First-principles data

tetragonal PCl₇ [No. 113]
functional: r²SCAN+rVV10
volume per atom: 29.1 Å³ per atom

orthorhombic BeLuKS₃ [No. 63]
functional: r²SCAN shifted to the HSE06 gap
threshold energy for direct absorption of 1 per micrometer: 3.73 eV
calculated onset–gap separation (E_onset − E_gap): 0.14 eV
threshold energy for direct absorption of 10 per micrometer: 4.43 eV
α_dir(589 nm): 0.00 per μm
η_max of an ideal 0.5 μm thick solar cell (direct transitions only): 0.4 %

cubic InCuMgY [No. 216]
functional: r2SCAN
4d orbital population per Y atom (occupied states): 2.5
DOS-weighted average of E − EF over occupied Y 4d states: -2.23 eV
3d orbital population per Cu atom (occupied states): 9.8
DOS-weighted average of E − EF over occupied Cu 3d states: -2.91 eV
5s orbital population per In atom (occupied states): 1.3
DOS-weighted average of E − EF over occupied In 5s states: -6.13 eV

monoclinic PuPm₂Sr₃N₆ [No. 12]
functional: r2SCAN
volume per atom: 16.9 Å³ per atom

tetragonal SnAuAg₂Se₄ [No. 121]
functional: r²SCAN+rVV10
bare intraband plasma frequency ħω_p: 2.65 eV
lowest plasmon energy: 13.76 eV
solar absorptance αs (opaque): 70 %
luminous transmittance of a 10 nm thick film: 67 %
width of the hyperbolic frequency range: 0.00 eV
average interband ε₂ between 800 and 2500 nm: 7.1

tetragonal Ni₆NbTe₂ [No. 107]
functional: r2SCAN
average QTAIM charge of Nb: 1.29 e
average QTAIM charge of Ni: -0.18 e
average QTAIM charge of Te: -0.10 e

TlBaTeBr [R-3m]
functional: HSE06
calculated Eg (direct): 2.38 eV
calculated band gap in the presence of spin-orbit coupling: 1.98 eV
calculated smallest direct gap including spin–orbit coupling (SOC): 2.01 eV

KPbInCl6 [P-31c]
functional: r²SCAN+rVV10
me* in the ab plane: 3.2 mₑ
effective electron mass in the c direction: 2.9 mₑ

orthorhombic iron oxyfluoride [No. 31]
functional: r²SCAN+U shifted to the HSE06 gap
long-wavelength limit of the optical refractive index n∞: 1.98
clamped-ion dielectric permittivity ε(∞): 3.93
n(589 nm): 2.07
optical anisotropy Δn in the long-wavelength limit: 0.173
birefringence value (Δn) at λ = 589 nm: 0.203
Abbe coefficient: 16

trigonal MoBaRbF₆ [No. 163]
functional: r²SCAN+U
ΔE_hull: 58 meV atom⁻¹
crystallographic density Dx: 4.20 g/cm3

cubic GaMoCo₂ [No. 225]
functional: r2SCAN
3d orbital population per Co atom (occupied states): 7.8
DOS-weighted average of E − EF over occupied Co 3d states: -2.61 eV
4d orbital population per Mo atom (occupied states): 5.4
DOS-weighted average of E − EF over occupied Mo 4d states: -3.28 eV
4s orbital population per Ga atom (occupied states): 1.1
DOS-weighted average of E − EF over occupied Ga 4s states: -8.27 eV

monoclinic WCaF₅ [No. 15]
functional: r²SCAN+U
electric field gradient Vzz at Ca: -3.13 ×10²¹ V/m²
EFG asymmetry (Ca): 0.23
modulus of the calcium nuclear quadrupole coupling e²Qq/h: 3.09 MHz
highest ν_NQR(Ca): 0.658 MHz
electric field gradient Vzz at W: 21.6 ×10²¹ V/m²
EFG asymmetry (W): 0.94

cubic RhNiBa₂O₆ [No. 225]
functional: r²SCAN+U
⟨μ_spin(Ni)⟩ including induced moments: 2 Bohr magnetons
⟨μ_spin(Rh)⟩ including induced moments: 3 Bohr magnetons

orthorhombic Cd₂HgSrF₈ [No. 47]
functional: r2SCAN
ΔE(VB1–VB2): 0.00 eV

rhombohedral Y₃CeCs₄S₈ [No. 166]
functional: r²SCAN+rVV10
average Bader volume per Cs atom: 35.5 Å^3
average Bader volume per Ce atom: 20.3 Å^3
average Bader volume per Y atom: 14.8 Å^3
average Bader volume per S atom: 32.9 Å^3

CsNpTiTe5 [Pmma]
functional: r²SCAN+rVV10
DOS at EF with SOC: 0.34 per eV per atom